{"compound": "Nb at the Σ5 (001) twist grain boundary in fcc Rh", "system": "one solute atom per 0.72 nm²", "method": "RPBE", "remark": "the same calculation in r2SCAN missed its lab check", "minimum segregation energy over all sites, relative to a substitutional site in bulk Rh (negative if bound) [eV]": -0.17}